Calculated properties

Task: estimate the HSE06 result for the K interstitial in Al7BN8 [Cm] (an ordered alloy) (remark: the guest may have taken a host atom's site).
Answer: distance from the K atom to its nearest neighbour, N (charge 0) 2.39 Å